First-principles data

Within DFT (LDA), Pt₂YLa (space group Amm2, #38) is found to have a formation energy of -1.15 eV/atom.
Within SCAN+rVV10, Sc₄Ba₃O₉ (space group R3̄, #148) (remark: doubtful: it includes the strain energy of another functional's geometry) is found to have a formation energy of -3.65 eV/atom.
CuRu₂Mo (space group I4/mmm, #139) was studied in DFT-PBEsol, where its formation energy equals 0.15 eV/atom.
Within GAM, AlCdAuTe₃ (space group Cm, #8) is found to have a formation energy of -0.11 eV/atom.
Within DFT-PBEsol, TaLa₂NaS₂O₄ (space group P1, #1) is found to have a formation energy of -2.63 eV/atom.
Within DFT-HSE06, TaWGeSi₃ (space group Amm2, #38) is found to have a formation energy of -0.30 eV/atom.
Within revTPSS, HfZrTi2S8 (space group P3m1) (remark: doubtful: it includes the strain energy of another functional's geometry) is found to have a formation energy of -1.44 eV/atom.
Sn₂CdMg₂Te₅ (space group R3m, #160) was studied in DFT-r2SCAN, where its formation energy equals -0.52 eV/atom.